Simulation summary

We ran r²SCAN on LaMgSbAs (P4/nmm) and found that its magnetic moment per atom is 0.00 Bohr magnetons per atom.